Calculated properties

r2SCAN+rVV10 gives the etch step Cl2(g) → Cl (near the surface, with no covalent bond to it) + Cl (on a further Si), with none of the surface's bonds parted (the first reaction of Cl2 near the Si-Ge back bond of (*Ge)SiCl3; once the site has reacted with 2 Cl2; Ge in place of two of the site's Si neighbours) on Si(100)(2×1)-Cl, one Cl atop each dimer atom (in-plane supercell area: 1.18 nm2) (remark: includes the strain of a crowded layer; the product is barely a minimum) a ZPE correction to the reaction energy (separated reactants → product) of 0.01 eV.